Computed values

- tetragonal LaCeY₆Ag₄ (I4/mmm): LDA (remark: doubtful) excess enthalpy over a mechanical mixture of P4/mmm LaY₃Ag₂ and P4/mmm CeY₃Ag₂ 6.409 meV atom⁻¹